First-principles data

At the DFT-LDA level, ordered W₀.₅Mo₀.₅Te₂ [P6̄m2, hexagonal] (ε_biax = -2.25% in the (0001) plane, all other strains zero) shows a hole mass (harmonic mean over directions) of 0.552 m_e. At the r2SCAN meta-GGA level, Al6 Lu1 O12 Y1 [P1, triclinic] (remark: doubtful) shows a hole mass (harmonic mean over directions) of 3.449 m_e. At the r2SCAN+rVV10 level, O2 Sn1 Zn1 [Cmc2₁, orthorhombic] shows a hole mass (harmonic mean over directions) of 0.655 m_e. At the r2SCAN meta-GGA level, Bi2Sb2S3Se3 [R3m] (at 1 GPa) shows a hole mass (harmonic mean over directions) of 0.232 m_e. At the DFT (PBE) level, thortveitite-type In₂Ge₂O₇ shows a hole mass (harmonic mean over directions) of 1.286 m_e. According to r2SCAN+D3(BJ)-ATM, Cd1 O6 Sr2 W1 [Imm2, orthorhombic] (remark: doubtful) has a hole mass (harmonic mean over directions) of 0.653 m_e. At the DFT (PBE) level, Ag1 Cl3 Li2 [Immm, orthorhombic] (biaxial ε_∥ = +1.6%, (100) plane) (remark: doubtful) shows a hole mass (harmonic mean over directions) of 1.339 m_e. According to r2SCAN+D3(BJ), In3P2As [Imm2] has a hole mass (harmonic mean over directions) of 0.140 m_e.